- NiPt3Co4(010) slab in Immm, 3.7 Å thick film: PBEsol surface energy per unit area 2.5 J m⁻²
- InCuS2, (010) slab, approximately 8 Å thick, indexed in the ordered unit cell, with Te on the outermost S sites: r2SCAN electron affinity 4.1 eV